Computed values

Task: estimate the r2SCAN result for an O atom (bonded to 2 In and 1 Zn; 3.16 Å from the defect) at an O vacancy (charge +2; the missing O was bonded to 1 In and 2 Ga; nearest metals Ga at 1.9 Å, Ga at 2.2 Å, In at 2.7 Å, Ga at 3.2 Å and Zn at 3.5 Å) in underdense amorphous InGaZnO4 of density 5.24 g/cm³ (remark: not checked against measurements; a learned potential made the glass; without the cell's charged background, about 0.2 eV higher per unit of positive charge; with the core hole its sign may differ).
Answer: O 1s XPS binding energy shift (initial-state approximation) referenced to the mean of all O sites in the defect-free film 0.26 eV and change in the atom's initial-state O 1s binding energy on introducing the defect 0.05 eV

Task: estimate the harmonic transition-state theory on RPBE//rev-vdW-DF2 result for Ta(NH2)Cl2(ads) → Ta(NH)Cl2(ads) + H(ads) on ε-TaN(10-11) (N termination).
Answer: log10 of the rate constant of the forward reaction in s⁻¹ at 200 °C 2.8, log10 of the rate constant of the forward reaction in s⁻¹ at 300 °C 4.6, log10 of the rate constant of the forward reaction in s⁻¹ at 400 °C 5.9 and log10 of the reverse rate coefficient in s⁻¹ per surface site at 300 °C, for unit coverages of the reacting species -7.9

Q: What does r2SCAN+rVV10 give for the reaction O-TaCl4* + H → O-TaCl3* + HCl (ligand's removal by a hydrogen atom; following O-H* + TaCl5 → O-TaCl4* + HCl; the grafted Ta is bonded to one O and one OH of the surface) on α-cristobalite SiO2(101) with 4.9 single silanols per nm² (1.63 nm² cell) (remark: not checked against measurements)?
A: The reaction barrier with respect to the adsorbed initial state is 0.06 eV, the transition state energy E_TS referenced to the non-interacting reactants is 0.00 eV, the reverse activation barrier E_a,r with respect to the adsorbed products is 0.82 eV and the overall barrier for reaction and desorption, taken as the largest uphill energy difference from any earlier to any later state is 0.09 eV.

Q: What does scalar-relativistic r2SCAN give for the F + Pt system (two neutral atoms in free space) (lowest state found, referenced to the free atoms) (remark: not checked against measurements; lacks spin-orbit coupling, which matters here)?
A: The interatomic potential energy U(r) at r = 0.8 Å is 185.9 eV, the interatomic potential energy U(r) at r = 0.9 Å is 110.9 eV, the interatomic potential energy U(r) at r = 1 Å is 65.70 eV, the interatomic potential energy U(r) at r = 1.1 Å is 37.62 eV, the interatomic potential energy U(r) at r = 1.2 Å is 20.15 eV and the interatomic potential energy U(r) at r = 1.3 Å is 9.474 eV.

Task: estimate the DD-r2SCAN result for the Si_Al–V_O center in θ-Al2O3 (global-minimum configuration found for each charge state) (remark: the supercell may bias an open shell's anisotropy; not checked against measurements).
Answer: lowest principal elastic dipole moment at charge 0 (positive sign: defect expands the lattice) -11.4 eV, intermediate eigenvalue of the elastic dipole tensor in charge state 0 (positive for lattice expansion) -3.5 eV and P_1 in the 0 charge state (elastic dipole principal values ordered P_1 ≥ P_2 ≥ P_3, positive for dilatation of the crystal) 2.2 eV

Task: estimate the r2SCAN+rVV10 result for the reaction Sb (adatom) + As (top layer) → Sb (top layer) + As (adatom) (an adatom's exchange into the top layer) on clean (110)-oriented AlAs surface (cell cross-section 1.36 nm² parallel to the surface) (remark: not checked against measurements; a lower path may exist).
Answer: barrier height 1.43 eV and reverse activation barrier E_a(rev) 0.84 eV

Task: estimate the PBEsol ΔSCF on r2SCAN+rVV10 geometries result for a surface N atom (bonded to Si, and to W of the adsorbate; 0.1 Å below the adsorbate-free surface's top heavy atom) beside reacted WF6 (split into F4W (on N and Si) and 2 × F (on Si)) on clean β-Si3N4(0001) surface (adsorption density 0.67 nm⁻²) (remark: its lab check passed, but had no case like this; the surface is metastable, as it has a lower form; other products may be lower; less sure, as electrons probably drifted into a level that the hole pulls down).
Answer: E_B(N 1s) (adsorbate-free surface E_vac = 0, calibrated to one experimental line) 404.52 eV and binding energy offset of the nitrogen 1s photoemission peak from the substrate's own peak 1.71 eV

Q: What does ωB97X-D3(BJ) give for gaseous AuMe3(PMe3) (name: trimethyl(trimethylphosphine)gold)?
A: The energy of zero-point vibrations is 6.148 eV.

Task: estimate the CCSD(T)//ωB97X-D3(BJ) result for the gas-phase DEA reaction RhF(OH) + e⁻ → Rh(OH)⁻ + F (remark: not checked against measurements; a ground state's spin is unsure).
Answer: thermodynamic threshold (T = 0 K) 3.32 eV

Q: What does HSE06 on r2SCAN geometries give for an H atom (neighbours In at 1.84 Å (which has 4 O), In at 2.05 Å (6 O); nearest O at 2.36 and 2.69 Å) at an O vacancy holding one H (charge +1; as H on metal; the missing O was bonded to 4 In; nearest metals In at 2.1 Å, In at 2.2 Å, In at 2.3 Å, In at 2.6 Å and In at 3.5 Å) in amorphous indium gallium zinc oxide with an atomic ratio of In:Ga:Zn = 10:1:1 (remark: such values missed their lab check, which had only other elements; a learned potential made the glass)?
A: The ²H quadrupole coupling C_Q (eQV_zz/h) is 0.061 MHz and the EFG tensor asymmetry is 0.16.

Task: estimate the scalar-relativistic Hartree-Fock result for the Ge + Pt system (two neutral atoms in free space) (lowest-lying state found, central collision (b = 0), energy in the centre-of-mass frame) (remark: not checked against measurements).
Answer: r_min(E = 1000 eV) 0.674 Å and r_min(E = 3000 eV) 0.499 Å

Task: estimate the r2SCAN-D4//ωB97X-D3(BJ) result for gaseous TiF(NH3)⁺ (triplet, cation of: amminefluorotitanium) (remark: the singlet is spin-contaminated, so the true gap is probably about twice this).
Answer: electronic energy difference (singlet minus triplet) 0.16 eV

Task: estimate the RPBE on r2SCAN geometries result for slip by 1/2[1-11] on (110) in IrAl (No. 221) (ε_∥ = −2% (biaxial, in-plane, tension positive)) (remark: not checked against measurements).
Answer: GSFE at full slip (normal relaxation only) 1077 mJ/m²

Q: What does transition-state theory with Eckart tunneling on PBE0-D3(BJ)//ωB97X-D3(BJ) give for the homogeneous gas-phase protolytic reaction between SiHCl3 and (CH3)2NNH2 producing SiHCl2NHN(CH3)2 and HCl (remark: the same calculation in ωB97M-V missed its lab check on rates)?
A: The log₁₀[k_∞(100 °C)/(cm³ molec⁻¹ s⁻¹)] is -21.3, the log₁₀[k_∞(200 °C)/(cm³ molec⁻¹ s⁻¹)] is -20.1, the log₁₀[k_∞(300 °C)/(cm³ molec⁻¹ s⁻¹)] is -19.3 and the log₁₀[k_∞(400 °C)/(cm³ molec⁻¹ s⁻¹)] is -18.7.

Q: What does PBEsol + Boltzmann transport with a constant relaxation time give for LuB2C2 (No. 127) (r2SCAN-optimized geometry) (remark: the same calculation in r2SCAN missed its lab check on Hall coefficients for a constant mean free path)?
A: The ordinary R_H (B ∥ a, B → 0, 295 K) is -2.40 ×10⁻¹⁰ m³/C, the R_H (ordinary, B → 0, B ∥ c, T = 295 K, negative if electron-like) is -2.83 ×10⁻¹⁰ m³/C and the ordinary Hall coefficient R_0 in the weak-field limit at 295 K, averaged over directions (negative for electron-like carriers) is -2.54 ×10⁻¹⁰ m³/C.

Task: estimate the r2SCAN result for Sb-for-Si substitution at the fluorite CoSi2 Σ3 (112)[1-10] STGB (1 solute atom per 1.04 nm²) (remark: not checked against measurements; the fracture surfaces are metastable).
Answer: change in Griffith work of interfacial separation per solute atom (Rice-Wang, negative if embrittling), solute at the energetically preferred site on either fracture surface -1.79 eV, solute-induced change in work of separation, with the solute at its most stable site on either fracture surface -0.28 J/m² and FS segregation energy of the solute from a substitutional site in bulk CoSi2, minimum-energy site on either fracture surface (negative = bound) -2.47 eV

Q: What does HSE06 (partly with r2SCAN force constants) + T-matrix and Boltzmann transport give for Ir_Si in Si (1 × 10²⁰ cm⁻³ neutral defects, each with 1 unpaired spin) (remark: the same calculation in r2SCAN missed its lab check; leaves out scattering by the defect's spin or reorientation; rough, as its electronic state depends on the k-points)?
A: The mean inverse phonon lifetime at 1 THz from the defect mass difference alone is 1.2 ns⁻¹, the mean inverse phonon lifetime at 1.5 THz from the defect mass difference alone is 11 ns⁻¹, the mean inverse phonon lifetime at 2 THz from the defect mass difference alone is 120 ns⁻¹, the mean inverse phonon lifetime at 3 THz from the defect mass difference alone is 160 ns⁻¹, the mean inverse phonon lifetime at 4 THz from the defect mass difference alone is 76 ns⁻¹ and the mean inverse phonon lifetime at 6 THz from the defect mass difference alone is 73 ns⁻¹.

Task: estimate the r2SCAN+rVV10//rev-vdW-DF2 result for the reaction 3 Mo(C6H6)2(g) + 2 SiH3Cl(g) → Mo3Si(s) + 6 C6H6(g) + SiCl2(g) + 3 H2(g) (remark: this method missed its lab check, putting depositions too far uphill).
Answer: ΔE_elec of reaction -4.32 eV, reaction free energy at 200 °C with each gas at 1 bar -7.84 eV, reaction free energy at 300 °C with each gas at 1 bar -8.54 eV and reaction free energy at 400 °C with each gas at 1 bar -9.25 eV

Q: What does ωB97X-D3(BJ) give for gaseous SiF(OSiH3) (name: fluoro(siloxo)silicon)?
A: The energy of zero-point vibrations is 0.893 eV, the lowest harmonic frequency is 77 cm^-1 and the maximum harmonic vibrational wavenumber is 2276 cm^-1.

Q: What does LC-ωPBE-D3(BJ)/SMD//B3LYP-D4 give for the aqueous cleavage of the Si-N bond of SiH-NH at a corner of the cage Si4(NH)6, whose other corners bear H (a cluster model of silicon nitride) by acid hydrolysis with H3O⁺ (associative pathway, 3 additional explicit waters, etchant concentration 1 mol/L) (remark: this method missed its lab check)?
A: The free energy of the pre-reaction complex with respect to the isolated reactants at 25 °C is -15.8 kJ/mol, the Gibbs energy change from the separated reactants to the first intermediate (adduct) at 25 °C is -30.3 kJ/mol, the relative Gibbs energy of TS2 (Si-N cleavage and H transfer, 25 °C, separated reactants = 0) is -28.3 kJ/mol and the G_rel of the product complex (25 °C, reference: infinitely separated reactants) is -119.7 kJ/mol.

Task: estimate the r2SCAN-D4//PBE0-D3(BJ) result for the gas-phase reaction SiF3(NiPr2) → SiHF3 + iPrN=CMe2 (remark: not checked against measurements).
Answer: one-step enthalpy of the transition state relative to the reactants at 298 K 255.1 kJ/mol

Task: estimate the PBE0-D3(BJ) result for gaseous Co(iPr-fmd)2 (iPr-fmd: N,N'-diisopropylformamidinato).
Answer: energy of the doublet relative to the quartet 45.0 kJ/mol

Task: estimate the PBEsol ΔSCF on r2SCAN+rVV10 geometries result for an N atom (bonded to 2 H, and to 2 Ru of the surface) of intact adsorbed NH2 on adsorbate-free Ru (0001) facet (adsorption density 0.99 nm⁻²).
Answer: E_B(N 1s) (E_F = 0, calibrated to one experimental line) 398.13 eV

Task: estimate the HSE06 result for P_i in InP (charge +2, spin 1/2, about C3v symmetry, nucleus: P with 4 In at 2.50 to 2.57 Å, 4.93 Å from the atom with the most spin, mean of 3 alike) (remark: this charge is never the stable one).
Answer: local spin population from Voronoi analysis 0.011 electrons, atomic s spin population ρ_s (PAW sphere) 0.001 electrons and p-projected spin magnetization within the atom's PAW sphere 0.006 electrons

Task: estimate the r2SCAN with HSE06 band edges result for Be_Y in bixbyite Y2O3 (Wyckoff 8a site with 6 O neighbours, mean distance 2.28 Å, under the most favourable growth conditions, Δμ_Be = -4.85 eV and Δμ_Y = -8.04 eV relative to the elemental phases) (remark: not checked against measurements).
Answer: formation energy at the VBM for charge state +3 1.11 eV, formation energy at the VBM for charge state +2 1.84 eV, formation energy at the VBM for charge state -1 5.13 eV and E_form (E_F at midgap) 2.31 eV

Q: What does RPBE//rev-vdW-DF2 give for [CH3][N]1[SiH]2[N]([CH3])[C]12[CH3] adsorbed on Co(0001) (remark: the same calculation in rev-vdW-DF2 missed its lab check on binding energies; some starts fell apart, so it may be short-lived)?
A: The harmonic Gibbs free energy of adsorption at 10 Pa and 200 °C is -0.93 eV, the harmonic Gibbs free energy of adsorption at 10 Pa and 300 °C is -0.66 eV and the harmonic Gibbs free energy of adsorption at 10 Pa and 400 °C is -0.39 eV.

Task: estimate the r2SCAN with spin–orbit coupling result for hexagonal PtPb (r2SCAN-optimized geometry).
Answer: average Fermi velocity 8.78 ×10⁵ m/s

Task: estimate the HSE06 result for Cr_Sc in bixbyite Sc2O3 (8a site, CN = 6 (O), d_avg = 2.12 Å) (remark: this method missed its lab check on levels).
Answer: FWHM at room temperature of the luminescence from electron capture by a centre of charge +1 0.71 eV

Q: What does RPBE//r2SCAN+rVV10 give for the etch reaction CoCl2(s) + 2 THF(g) → CoCl2(THF)2(g) of bulk CoCl2 (R-3m) (remark: only r2SCAN+rVV10 has a lab check's verdict)?
A: The overall reaction energy per atom removed is -0.09 eV.

Task: estimate the rev-vdW-DF2 result for surface decomposition of SiF2I* to SiFI* + F* on the Si termination of tetragonal-phase WSi2(112).
Answer: d_TS(Si-F), breaking bond 1.76 Å, transition-state imaginary-mode wavenumber with immobile slab atoms, sign dropped 6 cm^-1, total net Bader charge of the adsorbed species in the TS geometry -0.46 e and ZPE(TS) − ZPE(reactant state) -0.02 eV

Q: What does ωB97X-D3(BJ) give for the gas-phase reaction HfCpCl3 + Si(O)(OSiH3)2 → Hf(OSi(OSiH3)2(cyclo[CHCHCHCHCH]))Cl3 (second reactant: a molecular model of a silanone, which is an Si=O; surface modeled: silica) (remark: the new group bends back onto the metal, which a surface may not allow)?
A: The internuclear distance R(Hf-C) of the ruptured bond in the reaction product is 3.05 Å, the Mayer's bond order for the ruptured hafnium-carbon bond in the reaction product is 0.29, the length of the new hafnium–oxygen bond in the reaction product is 1.93 Å, the Mayer bond order of the product's new hafnium–oxygen bond is 1.05, the length of the new silicon–carbon bond in the reaction product is 1.88 Å and the Mayer bond order of the product's new silicon–carbon bond is 0.95.

Q: What does rev-vdW-DF2 give for a 3-layer stack of WSi2N4 in AbBcBbA BcCaCcB CbBaBbC stacking (stacking listed bottom to top, anions in uppercase) (remark: not checked against measurements)?
A: The computed energy band gap is 1.9 eV.